DFT-r2SCAN gives GaLaRh [Pnma, #62] a real dielectric function ε$_{1}$(633 nm) of 7.2 and an optical dielectric constant (imaginary part, 633 nm) of 21.